Simulation summary

NaBa₃SbS₆ (R-3c) by r2SCAN+rVV10 -> average net Bader charge per Na atom 0.86 e, average net Bader charge per Ba atom 1.50 e, average net Bader charge per Sb atom 1.73 e, average net Bader charge per S atom -1.18 e
Ca₃Si₅ (Fdd2) by r²SCAN -> R(450 nm) 42 %, R(550 nm) 43 %, R(633 nm) 44 %, R(650 nm) 44 %
CaPd₂Sb₂ (P4/nmm) by r²SCAN -> R(450 nm) 29 %, R(550 nm) 48 %, R(633 nm) 63 %, R(650 nm) 64 %
KCrGeS₃ (P2₁/m) by r²SCAN -> Cr quadrupolar coupling constant C_Q (absolute value) 3.40 MHz, position of the highest-frequency peak in the chromium NQR spectrum 1.90 MHz, EFG V_zz (Ge) -10.2 ×10²¹ V/m², Ge quadrupolar asymmetry parameter η_Q 0.10, Ge quadrupolar coupling constant C_Q (absolute value) 48.4 MHz, position of the highest-frequency peak in the germanium NQR spectrum 8.05 MHz